Computed values

Al2SiTe in I-42d by DFT (PBEsol) -> volume 26 Å³/atom
Zn<sub>7</sub>S<sub>4</sub>Te<sub>3</sub> in R3m, No. 160, neutral interstitial Cu atom, supercell size: 42 atoms by hybrid DFT (HSE06) -> calculated gap between filled and empty levels 0.000 eV
YCuSi<sub>3</sub> in P2/m, No. 10, (100) facet, 7.9-Å-thick slab by OFR2 (remark: doubtful: it includes the strain energy of another functional's geometry) -> surface energy 1.3 J/m2
Ti5Te4 in I4/m, (110) surface, 21.4 Å film by hybrid DFT (HSE06) -> work function 3.8 eV
Ag<sub>12</sub>GaSn<sub>3</sub> in P4/mmm, No. 123, neutral Ag vacancy (site 1 of 5), vs. pure elements, 32 atoms/cell by PET-OMAD-S (machine-learned potential) -> formation energy 0.7 eV
Ag<sub>4</sub>Zn in C2/m, No. 12, Li on the Ag site (next to 8 Ag and 4 Zn), sublattice concentration 1/28 by DFT (PBEsol) -> substitution energy -0.5 eV
HfCoGe in P4/nmm, No. 129 by WC -> density of states within about 0.4 eV of the Fermi level 0.706 states/eV per atom
rosiaite-type manganese antimonate, (11-20) facet, 7.8-Å-thick slab by HSE12s -> largest spin moment on one atom 4.485 μB
LuPdAu<sub>3</sub> in Cm, No. 8 by DFT (r2SCAN) -> mean distance from Pd to its 12 nearest neighbours 2.937 Å, mean distance from Au to its 12 nearest neighbours 2.946 Å
Hf<sub>6</sub>O in R-3, No. 148, neutral Hf vacancy, 28-atom supercell, O-rich conditions by SevenNet-0 (machine-learned potential) -> formation energy 0.9 eV
NbW<sub>2</sub>CrN<sub>2</sub> in P4mm, No. 99 by SCAN+rVV10 -> density of states within about 0.4 eV of the Fermi level 0.325 states/eV per atom, spin polarisation near the Fermi level 5.91 %, largest spin moment on one atom 2.080 μB
Ge3Sn3Si2 in Cm by PET-MAD-S 1.6 (machine-learned potential) -> volume 26 Å³/atom
MgBi2O6 in P42/mnm, Ni substituting for Bi, 1 in 8 by DFT (r2SCAN) -> net spin moment of the cell 1 μB, largest spin moment on one atom 0.171 μB
wurtzite cadmium sulfide in P6<sub>3</sub>mc, No. 186 by r²SCAN0 -> calculated widest gap near the Fermi level 3.168 eV, calculated gap between filled and empty levels 3.168 eV [experiment: band gap = 2.4 eV (bulk)]
TiNbMo in P3m1, Mn substituting for Mo, 1 in 9 by DFT (PBEsol) -> density of states within about 0.4 eV of the Fermi level 1.129 states/eV per atom
BaOsCoO<sub>6</sub> in P312, No. 149, (11-20) facet, 5.1-Å-thick slab by DFT (PBEsol) -> electron affinity 5.4 eV
Ba<sub>2</sub>CaCu<sub>2</sub>ZnO<sub>6</sub> in P4/mmm, No. 123, (101) facet, 11.0-Å-thick slab by DFT (PBEsol) -> surface energy 0.7 J/m2
hR24-tungsten triboride in R-3m, No. 166, P on the B site, sublattice concentration 1/24 by HISS -> density of states within about 0.4 eV of the Fermi level 0.107 states/eV per atom
Bi<sub>2</sub>InSb<sub>3</sub>Te<sub>9</sub> in P3m1, No. 156, Ge on the Bi site (site 1 of 2), sublattice concentration 1/6 by r²SCAN+D3(BJ) -> lattice constant a 4.293 Å, lattice constant c 30.82 Å, mean distance from the doped site to its 6 nearest neighbours 3.070 Å, change in volume per atom -1.460 %
La<sub>3</sub>MnGaS<sub>7</sub> in P6<sub>3</sub>, No. 173, P on the S site (site 1 of 3), sublattice concentration 1/14 by r²SCAN+rVV10 (remark: not the ground state) -> substitution energy 3.0 eV
CdZnO<sub>2</sub> in Pna2<sub>1</sub>, No. 33, (010) facet, 13.7-Å-thick slab by HLE16 -> electron affinity 4.9 eV
cadmium diarsenide in P4<sub>1</sub>2<sub>1</sub>2, No. 92, (001) facet, 5.1-Å-thick slab by DFT (r2SCAN) -> electron affinity 3.4 eV
ScRhPtIn in I-4m2, No. 119, (100) facet, 8.5-Å-thick slab by DFT (r2SCAN) -> work function 4.0 eV
MoCo<sub>2</sub>Al in Fm-3m, No. 225 by PBEsol+SOC -> magnetic moment 0.6 μB/atom
Y<sub>8</sub>As<sub>3</sub>Te<sub>4</sub>Se in R-3m, No. 166, neutral Y interstitial, vs. pure elements, 32 atoms/cell by DFT (r2SCAN) -> formation energy 4.9 eV
V<sub>2</sub>MnPd<sub>8</sub>, (100) film, about 13 Å thick, orientation given in the ordered crystal's axes, with gold in place of the outermost palladium by HSE12s (remark: doubtful) -> work function 4.0 eV
Cu2ZnSnSe4 in I-42m, Re substituting for Sn, 1 in 5 by DFT (PBEsol) -> substitution energy 2.6 eV
Ga<sub>2</sub>AlB<sub>2</sub>As<sub>5</sub> in Cm, No. 8, (010) facet, 7.4-Å-thick slab by HISS -> calculated band gap 1.8 eV
IrCo<sub>2</sub> in P-6m2, No. 187, (11-20) facet, 6.5-Å-thick slab by HISS (remark: not the ground state) -> work function 4.4 eV
Ir5CoAl4 in P4/mmm by HISS -> calculated band gap 0.0 eV
Mg<sub>7</sub>In<sub>2</sub> in P-31m, No. 162, (0001) facet, 7.8-Å-thick slab by hybrid DFT (HSE06) -> density of states within about 0.2 eV of the Fermi level 0.462 states/eV per atom
HgZn<sub>5</sub>Se<sub>3</sub>Te<sub>3</sub> in Cm, No. 8, I on the Te site (site 2 of 3), sublattice concentration 1/9 by DFT (r2SCAN) -> lattice constant a 15.67 Å, lattice constant b 4.231 Å, lattice constant c 10.14 Å, mean distance from the doped site to its 4 nearest neighbours 2.868 Å, change in volume per atom 1.474 %